formula; case; method; remark; result
a-In-Zn-O (cation ratio In:Zn = 1:2); "In atom (bonded to 5 O; to 6 O without the defect; 2.61 Å from the defect) at an O vacancy (charge 0; the missing O was bonded to 2 In and 2 Zn; nearest metals Zn at 2.1 Å, Zn at 2.2 Å, In at 2.3 Å, In at 2.6 Å and Zn at 3.3 Å)"; r2SCAN; "such values missed their lab check, which had only other elements; a learned potential made the glass"; "¹¹⁵In quadrupolar coupling constant C_Q 220 MHz; EFG asymmetry parameter η 0.29"
amorphous In2O3; "In atom (with a share of the trapped electrons; neighbours O at 2.22, 2.23, 2.23 and 2.33 Å; nearest metal In at 3.33 Å; 3.0 Å from the defect) at interstitial H (charge -1; as a hydroxyl; nearest metals In at 2.5 Å, In at 2.6 Å, In at 2.8 Å, In at 2.9 Å and In at 3.0 Å)"; r2SCAN; "such values missed their lab check, which had only other elements; a learned potential made the glass; it may ionize in a larger cell; metals trap two of the electrons, and in HSE06 such forms are almost never as stable as charge +1; includes a lasting rearrangement of the glass"; "¹¹⁵In quadrupolar coupling constant C_Q 155 MHz; EFG asymmetry parameter η 0.38"
a-InGaZnO4 (cooling rate 3 K/ps); In atom (bonded to 5 O at 2.09 to 2.20 Å), sample 6, generated by quenching, no defect introduced; r2SCAN with semicore states; "such values missed their lab check, which had only other elements; a learned potential made the glass"; ¹¹⁵In quadrupolar coupling constant C_Q 334 MHz
amorphous In-Zn oxide (In:Zn = 2:1); In atom (bonded to 5 O at 2.08 to 2.20 Å), defect-free, quenched sample 8; r2SCAN with semicore states; "such values missed their lab check, which had only other elements; a learned potential made the glass"; ¹¹⁵In quadrupolar coupling constant C_Q 149 MHz
a-In-Ga-O (cation ratio In:Ga = 3:1); "In atom (with a share of the trapped electrons; neighbours O at 2.12, 2.18, 2.18, 2.30 and 2.45 Å; nearest metal Ga at 3.12 Å; 2.07 Å from the defect) at an O vacancy (charge 0; the missing O was bonded to 2 In and 1 Ga; nearest metals In at 1.9 Å, In at 2.1 Å, Ga at 2.1 Å, In at 3.4 Å and In at 3.5 Å)"; r2SCAN; "such values missed their lab check, which had only other elements; a learned potential made the glass; it may ionize in a larger cell"; "¹¹⁵In quadrupolar coupling constant C_Q -193 MHz; EFG asymmetry parameter η 0.40"
amorphous In-Ga oxide (In:Ga = 1:1); "In atom (bonded to 5 O; 3.55 Å from the defect) at an O vacancy (charge +2; the missing O was bonded to 3 Ga; nearest metals Ga at 2.0 Å, Ga at 2.2 Å, Ga at 2.3 Å, Ga at 3.2 Å and In at 3.5 Å)"; HSE06 on r2SCAN geometries; "such values missed their lab check, which had only other elements; a learned potential made the glass"; ¹¹⁵In quadrupolar coupling constant C_Q 265 MHz
amorphous InGaZnO_x (In/Ga/Zn molar ratio 1/3/6); "In atom (bonded to 5 O; 3.56 Å from the defect) at interstitial H (charge +1; as a hydroxyl; nearest metals Zn at 2.5 Å, Zn at 2.5 Å, Zn at 2.6 Å, Ga at 3.1 Å and In at 3.6 Å)"; HSE06 on r2SCAN geometries; "such values missed their lab check, which had only other elements; a learned potential made the glass; includes a lasting rearrangement of the glass"; ¹¹⁵In quadrupolar coupling constant C_Q 151 MHz
amorphous In-Zn oxide (In:Zn = 5:1); "In atom (bonded to 6 O; 3.59 Å from the defect) at interstitial H (charge -1; as H on metal; nearest metals In at 1.9 Å, In at 1.9 Å, In at 3.2 Å, In at 3.2 Å and In at 3.5 Å)"; LAK on r2SCAN geometries; "such values missed their lab check, which had only other elements; a learned potential made the glass; usually not the lowest form at this charge; includes a lasting rearrangement of the glass"; ¹¹⁵In quadrupolar coupling constant C_Q -257 MHz
amorphous In-Ga-Zn oxide (In:Ga:Zn = 2:3:1); "In atom (bonded to 5 O; to 4 O without the defect; 2.72 Å from the defect) at interstitial H (charge -1; as a hydroxyl; nearest metals Ga at 2.5 Å, In at 2.6 Å, In at 2.7 Å, In at 3.0 Å and In at 3.2 Å)"; LAK on r2SCAN geometries; "such values missed their lab check, which had only other elements; a learned potential made the glass; it may ionize in a larger cell; metals trap two of the electrons, and in HSE06 such forms are almost never as stable as charge +1"; ¹¹⁵In quadrupolar coupling constant C_Q -230 MHz
amorphous InGaZnO_x (In/Ga/Zn molar ratio 1/4/1); In atom (bonded to 6 O at 2.10 to 2.20 Å), sample 3, generated by quenching, no defect introduced; LAK on r2SCAN geometries; "such values missed their lab check, which had only other elements; a learned potential made the glass"; ¹¹⁵In quadrupolar coupling constant C_Q 85 MHz
amorphous InGaZnO_x (In/Ga/Zn molar ratio 5/1/6); In atom (bonded to 6 O at 2.10 to 2.25 Å), sample 6, generated by quenching, no defect introduced; r2SCAN with semicore states; "such values missed their lab check, which had only other elements; a learned potential made the glass; the sign means little, as η is near 1"; ¹¹⁵In quadrupolar coupling constant C_Q -174 MHz
amorphous In-Zn oxide (In:Zn = 1:3); "In atom (bonded to 6 O; 3.32 Å from the defect) at an O vacancy holding one H (charge -1; as H on metal; the missing O was bonded to 1 In and 3 Zn; nearest metals In at 1.7 Å, Zn at 1.9 Å, Zn at 2.0 Å, Zn at 2.2 Å and Zn at 3.1 Å)"; r2SCAN; "such values missed their lab check, which had only other elements; a learned potential made the glass; it may ionize in a larger cell; metals trap two of the electrons, and in HSE06 such forms are almost never as stable as charge +1"; "¹¹⁵In quadrupolar coupling constant C_Q 137 MHz; EFG asymmetry parameter η 0.69"
amorphous InGaZnO_x (In/Ga/Zn molar ratio 10/1/1); "In atom (bonded to 5 O; 3.12 Å from the defect) at interstitial H (charge -1; as H on metal; nearest metals Ga at 1.6 Å, In at 2.9 Å, In at 3.1 Å, Zn at 3.2 Å and In at 3.3 Å)"; HSE06 on r2SCAN geometries; "such values missed their lab check, which had only other elements; a learned potential made the glass; the structure isn't a minimum in HSE06; usually not the lowest form at this charge; the sign means little, as η is near 1"; ¹¹⁵In quadrupolar coupling constant C_Q -87 MHz
amorphous InGaZnO_x (In/Ga/Zn molar ratio 3/1/1); In atom (bonded to 4 O at 2.06 to 2.11 Å), sample 8, generated by quenching, no defect introduced; LAK on r2SCAN geometries; "such values missed their lab check, which had only other elements; a learned potential made the glass"; ¹¹⁵In quadrupolar coupling constant C_Q -108 MHz
a-In-Ga-O (cation ratio In:Ga = 1:2); "In atom (bonded to 5 O; to 6 O without the defect; 2.49 Å from the defect) at an O vacancy (charge +2; the missing O was bonded to 2 In and 1 Ga; nearest metals Ga at 2.0 Å, In at 2.1 Å, In at 2.5 Å, In at 3.0 Å and In at 3.2 Å)"; LAK on r2SCAN geometries; "such values missed their lab check, which had only other elements; a learned potential made the glass"; ¹¹⁵In quadrupolar coupling constant C_Q 342 MHz
a-In-Zn-O (cation ratio In:Zn = 1:5); "In atom (bonded to 4 O and 1 H; to 5 O without the defect; 2.03 Å from the defect) at an O vacancy holding one H (charge +1; as H on metal; the missing O was bonded to 2 In and 2 Zn; nearest metals Zn at 2.0 Å, Zn at 2.0 Å, In at 2.2 Å, In at 2.9 Å and Zn at 3.2 Å)"; LAK on r2SCAN geometries; "such values missed their lab check, which had only other elements; a learned potential made the glass"; ¹¹⁵In quadrupolar coupling constant C_Q -311 MHz
amorphous InGaZnO_x (In/Ga/Zn molar ratio 4/1/1); In atom (bonded to 6 O at 2.03 to 2.39 Å), sample 6, generated by quenching, no defect introduced; LAK on r2SCAN geometries; "such values missed their lab check, which had only other elements; a learned potential made the glass"; ¹¹⁵In quadrupolar coupling constant C_Q -360 MHz
amorphous InGaZnO_x (In/Ga/Zn molar ratio 3/2/1); In atom (bonded to 5 O at 2.03 to 2.37 Å), sample 3, generated by quenching, no defect introduced; r2SCAN with semicore states; "such values missed their lab check, which had only other elements; a learned potential made the glass"; ¹¹⁵In quadrupolar coupling constant C_Q 186 MHz
amorphous In-Ga-Zn oxide (In:Ga:Zn = 2:1:3); "In atom (bonded to 5 O and 1 H; to 6 O without the defect; 2.23 Å from the defect) at an O vacancy holding one H (charge +1; as H on metal; the missing O was bonded to 1 In, 1 Ga and 2 Zn; nearest metals Zn at 1.8 Å, Zn at 1.9 Å, In at 2.2 Å, Ga at 2.3 Å and Zn at 3.4 Å)"; LAK on r2SCAN geometries; "such values missed their lab check, which had only other elements; a learned potential made the glass"; ¹¹⁵In quadrupolar coupling constant C_Q 334 MHz
a-In-Ga-O (cation ratio In:Ga = 2:1); "In atom (bonded to 5 O; 3.89 Å from the defect) at an O vacancy (charge 0; the missing O was bonded to 1 In and 2 Ga; nearest metals Ga at 1.7 Å, Ga at 2.0 Å, In at 2.4 Å, In at 2.9 Å and Ga at 3.7 Å)"; LAK on r2SCAN geometries; "such values missed their lab check, which had only other elements; a learned potential made the glass; it may ionize in a larger cell"; ¹¹⁵In quadrupolar coupling constant C_Q 176 MHz
amorphous InGaZnO_x (In/Ga/Zn molar ratio 1/3/2); "In atom (bonded to 5 O; 3.37 Å from the defect) at an O vacancy (charge 0; the missing O was bonded to 1 In and 2 Zn; nearest metals Zn at 1.8 Å, In at 1.8 Å, Zn at 1.8 Å, In at 3.4 Å and In at 3.4 Å)"; LAK on r2SCAN geometries; "such values missed their lab check, which had only other elements; a learned potential made the glass"; ¹¹⁵In quadrupolar coupling constant C_Q -219 MHz
amorphous InGaZnO_x (In/Ga/Zn molar ratio 5/1/3); "In atom (bonded to 5 O; to 4 O without the defect; 3.59 Å from the defect) at an O vacancy with one H 3.0 Å away (charge -1; as H on metal; the missing O was bonded to 1 Ga and 2 Zn; the metals nearest to the vacant site are Ga at 1.6 Å, Zn at 1.7 Å, Zn at 2.0 Å, Zn at 3.0 Å and Zn at 3.2 Å)"; HSE06 on r2SCAN geometries; "such values missed their lab check, which had only other elements; a learned potential made the glass; it may ionize in a larger cell; metals trap two of the electrons, and in HSE06 such forms are almost never as stable as charge +1; the sign means little, as η is near 1"; ¹¹⁵In quadrupolar coupling constant C_Q 286 MHz
a-In-Ga-O (cation ratio In:Ga = 1:5); In atom (bonded to 6 O at 2.04 to 2.44 Å), sample 7, generated by quenching, no defect introduced; LAK on r2SCAN geometries; "such values missed their lab check, which had only other elements; a learned potential made the glass"; ¹¹⁵In quadrupolar coupling constant C_Q -279 MHz
a-In-Zn-O (cation ratio In:Zn = 1:1); "In atom (bonded to 5 O; 2.77 Å from the defect) at an O vacancy (charge +2; the missing O was bonded to 4 In; nearest metals In at 2.3 Å, In at 2.5 Å, In at 2.7 Å, In at 2.8 Å and Zn at 3.1 Å)"; r2SCAN; "such values missed their lab check, which had only other elements; a learned potential made the glass; includes a lasting rearrangement of the glass"; "¹¹⁵In quadrupolar coupling constant C_Q 260 MHz; EFG asymmetry parameter η 0.65"